Q: What does PBEsol give for anatase TiO2 co-doped with 1 B substituting for Ti and 1 interstitial H per 8 formula units (lowest-energy configuration in the search, zero-stress geometry, symmetry P1, a ≤ b along the parent anatase axes, single-domain crystal at constant strain, 0 K) (remark: the same calculation in r2SCAN+rVV10 missed its lab check; the cell is polar, so this may be a frozen ferroelectric's response)?
A: The lowest principal value of the static dielectric constant κ is 20.7, the principal static dielectric constant ε2 (ε1 ≤ ε2 ≤ ε3) is 50.0 and the static dielectric constant εs (largest principal component) is 58.8.